Simulation summary

Q: What does HSE06 give for C2FeFrO6 (R-3)?
A: The magnitude of the largest Fe magnetic moment within atomic spheres is 4.10 Bohr magnetons.

Q: What does r²SCAN give for Cu4Ge3SbSr2 (P-4m2)?
A: The minimum Cu–Ge interatomic distance is 2.45 Å, the minimum Cu–Sb interatomic distance is 2.61 Å and the minimum Sr–Cu interatomic distance is 3.26 Å.

Q: What does r²SCAN give for GaPdZr4 (I422)?
A: The (ρλ)_max (worst transport axis) is 25.1 ×10⁻¹⁶ Ω m².

Task: estimate the r²SCAN result for Al2Au4SrZn (R-3m).
Answer: free-carrier plasma frequency 5.77 eV, Fermi velocity vF (rms) 8.86 ×10⁵ m/s, resistivity–mean free path product (ρλ) 14.1 ×10⁻¹⁶ Ω m², ħω_p,min 3.28 eV, highest plasma frequency ωp in any direction 6.67 eV and ρ × λ (best axis) 11.2 ×10⁻¹⁶ Ω m²

Task: estimate the r²SCAN+rVV10 result for LiO2Tl3 (C2/m).
Answer: Vzz at the Li nucleus 0.055 ×10²¹ V/m², asymmetry parameter η of the Li EFG tensor 0.73, size of the Li NMR quadrupolar coupling CQ 0.053 MHz and highest Li NQR frequency 0.029 MHz

Task: estimate the r²SCAN result for ZrPdCu2 (Pmmn).
Answer: reflectance (λ = 450 nm) 52 %, reflectance (λ = 550 nm) 51 %, reflectance (λ = 633 nm) 51 % and reflectance (λ = 650 nm) 52 %

Q: What does r²SCAN+U+rVV10 give for Cl7Fe2Tl2 (Cm)?
A: The heat of formation is -1.08 eV atom⁻¹.

Task: estimate the r²SCAN result for Ag5Hf3 (P4/mmm).
Answer: DOS at the Fermi level (SOC included) 0.60 per eV per atom

Task: estimate the r²SCAN result for MgNi5Zn4 (P4/mmm).
Answer: Im ε_inter at ħω = 0.5 eV 47, Im ε_inter at ħω = 0.75 eV 31, Im ε_inter at ħω = 1 eV 26, Im ε_inter at ħω = 1.25 eV 23, Im ε_inter at ħω = 1.5 eV 20 and Im ε_inter at ħω = 2 eV 13

Task: estimate the r²SCAN result for CaGaIr2Y (Imm2).
Answer: calculated band-gap energy 0.00 eV

Q: What does r²SCAN+U give for Mn8O30Sr13 (P-1)?
A: The Mn 3d electron count per atom (filled states) is 4.8, the occupied Mn 3d band center relative to the valence band maximum is -3.48 eV, the O 2p electron count per atom (filled states) is 5.1 and the occupied O 2p band center relative to the valence band maximum is -1.99 eV.

Q: What does r²SCAN give for InLaRu (C2/m)?
A: The La 5d electron count per atom (filled states) is 2.1, the normalized first moment of the occupied La 5d projected density of states about EF is -2.18 eV, the La 4f electron count per atom (filled states) is 0.2, the normalized first moment of the occupied La 4f projected density of states about EF is -1.49 eV, the Ru 4d electron count per atom (filled states) is 7.4 and the normalized first moment of the occupied Ru 4d projected density of states about EF is -2.13 eV.

Task: estimate the r²SCAN+SOC result for LaOSbZn (R-3m).
Answer: band gap Eg including spin-orbit coupling (r2SCAN) 0.31 eV

Q: What does r²SCAN+rVV10 give for EuPSe3 (P21/c)?
A: The depth of the other spin channel's band edge below the valence band maximum is 1.96 eV and the energy separation between the spin-up and spin-down conduction band minima is 0.05 eV.

Task: estimate the r²SCAN result for Sc6PtAu5 (Immm).
Answer: bandwidth of hyperbolic dispersion 0.00 eV and interband ε2 averaged over 800–2500 nm 18

Q: What does r²SCAN give for Ca2Nb2O7 (Cmc21)?
A: The Nb 4d electron count per atom (filled states) is 2.6, the occupied Nb 4d band center relative to the valence band maximum is -3.48 eV, the O 2p electron count per atom (filled states) is 5.0 and the occupied O 2p band center relative to the valence band maximum is -2.01 eV.

Q: What does HSE06 give for Cl3Cu2I (Pm)?
A: The magnitude of the largest Cu magnetic moment within atomic spheres is 0.65 Bohr magnetons, the magnitude of the largest I magnetic moment within atomic spheres is 0.18 Bohr magnetons and the magnitude of the largest Cl magnetic moment within atomic spheres is 0.14 Bohr magnetons.

Task: estimate the r²SCAN result for Ti2VIr (P42/mmc).
Answer: calculated band-gap energy 0.00 eV

Q: What does r²SCAN+rVV10 give for I4InKMg (P21/m)?
A: The minimum Mg–I interatomic distance is 2.71 Å, the minimum In–I interatomic distance is 3.46 Å and the minimum K–I interatomic distance is 3.48 Å.

Task: estimate the r²SCAN result for Ba6N2Si5 (Pmmn).
Answer: calculated band-gap energy 0.00 eV

Task: estimate the r²SCAN result for AgAu2Sn6 (C2/m).
Answer: DOS at the Fermi level (SOC included) 0.30 per eV per atom

Q: What does r²SCAN give for Ba2Si7Sr3 (P-62m)?
A: The heat of formation is -0.50 eV atom⁻¹.

Q: What does r²SCAN give for InLa2Rh4Sn3 (P-4m2)?
A: The La-5d N(EF) per eV per La atom is 0.89, the La-4f N(EF) per eV per La atom is 0.094, the Rh-4d N(EF) per eV per Rh atom is 0.57, the In-5s N(EF) per eV per In atom is 0.047, the In-5p N(EF) per eV per In atom is 0.56 and the Sn-5s N(EF) per eV per Sn atom is 0.044.

Task: estimate the r²SCAN result for MnS3Y (Pnma).
Answer: Vzz at the Y nucleus -2.21 ×10²¹ V/m², asymmetry parameter η of the Y EFG tensor 0.97, Vzz at the Mn nucleus 1.02 ×10²¹ V/m², asymmetry parameter η of the Mn EFG tensor 0.58, size of the Mn NMR quadrupolar coupling CQ 8.15 MHz and highest Mn NQR frequency 2.31 MHz